With HSE06, we obtain for the N-Sb pair (N_O–Sb_Sn) in rutile SnO2 (space group P4_2/mnm, tetragonal) (charge +1, spin 1/2, about Cs symmetry, nucleus: Sb with 5 O at 1.98 to 2.01 Å and 1 N at 2.07 Å, part of the defect, 2.07 Å from the atom with the most spin) a CQ(¹²¹Sb) of 125 MHz, an EFG asymmetry parameter η of 0.08, a Voronoi spin population of the atom of -0.006 electrons, a local s-channel spin population (PAW-sphere projection) of -0.006 electrons, a PAW-sphere p spin population of the atom of -0.010 electrons and a d-orbital spin population in the atom's PAW sphere of 0.001 electrons.